| formula | symmetry | system | experiment | method | remark | result |
|---|---|---|---|---|---|---|
| bodieite (Bi2SO10Te2) | - | H in an interstitial position | - | r2SCAN with HSE06 band edges | - | zero phonon line (hole capture at charge -1) 2.96 eV; relaxation energy (hole capture at charge -1) 1.24 eV; emission peak if radiative (hole capture at charge -1) 1.72 eV; emission width at 300 K (hole capture at charge -1) 0.71 eV |
| MgSrSi | Pnma | (001) face, outermost layer Sr, subsurface Si | - | DFT (r2SCAN) | - | theoretical gap at face 0.24 eV |
| NbCu3Se2S2 | Cmm2 | H in an interstitial position, in the growth that favours it most | - | r2SCAN with HSE06 band edges | - | formation energy with Fermi level at valence band top (charge +1) 0.91 eV; formation energy with Fermi level at valence band top (charge 0) 2.16 eV; formation energy with Fermi level at valence band top (charge -1) 3.62 eV |
| Ti3K4S14 | C2/c | (11-1) face, outermost layer K, subsurface S, from the bulk band edges | - | hybrid DFT (HSE06) | - | electron affinity 2.10 eV |
| MoBiO4F | C2/m | (20-1) face, outermost layer O, subsurface Bi | - | DFT (r2SCAN) | - | surface energy 0.21 J/m² |
| C22H24O16Sm2 | P-1 | - | - | r2SCAN+rVV10 | 4f levels left out | theoretical least direct gap 3.84 eV |
| FeBF5 | C2/c | (001) face, outermost layer a half layer of Fe, subsurface F | - | r2SCAN+U | - | surface energy 0.39 J/m² |
| Bi2Pb2Se2S3 | P-3m1 | - | - | r2SCAN+rVV10 | - | energy above hull 4 meV/atom; cohesive energy 3.43 eV/atom; density 7.36 g/cm³; formation energy with spin-orbit coupling -0.433 eV/atom |
| In2PtSr | Cmcm | neutral Sr vacancy, Sr-rich | - | DFT (r2SCAN) | - | defect formation energy 2.59 eV |
| Ag2CuAsO4 | P1 | Sr on Ag's site, site 1a at 0.17 0.75 0.53, in the growth that favours it most | - | r2SCAN with HSE06 band edges | - | formation energy with Fermi level at valence band top (charge +1) 1.31 eV; formation energy with Fermi level at valence band top (charge 0) 2.30 eV |
| Ga2IrRhSr | I-4m2 | (001) face, outermost layer a half layer of Sr, subsurface Ga | - | DFT (r2SCAN) | - | surface energy 1.09 J/m² |
| W2C | Pnnm | - | W2C (hexagonal): cohesive energy 8.44 eV per atom (atomization energy from thermochemical data at 298 K) | DFT (r2SCAN) | - | states at Fermi level with spin-orbit coupling 0.47 per eV per atom; cohesive energy with spin-orbit coupling 7.58 eV/atom |
| GeAsSe | Pnna | H in an interstitial position | - | r2SCAN+rVV10 with HSE06 band edges | - | transition level above valence band (+1/-1) 1.60 eV; transition level below conduction band (+1/-1) 0.67 eV |
| La2Si3O9 | C2/m | (11-2) face, outermost layer O, subsurface O and 2 O, from the bulk band edges | - | hybrid DFT (HSE06) | - | ionization potential 8.02 eV |
| InAg2BSe4 | I-4 | B vacancy | - | hybrid DFT (HSE06) | - | transition level above valence band (-2/-3) 1.18 eV; transition level below conduction band (-2/-3) 0.33 eV |
| UCaBa2O6 | P21/c | (10-1) face, outermost layer O, subsurface O | - | DFT (r2SCAN) | - | outer atoms move out from slab middle (O) -0.36 Å |